compound & symmetry & theory & energy separation to the next valence band of the same spin [eV] \\
\hline
MoTiCa$_2$O$_6$ & #14 & r2SCAN+U & 0.00 \\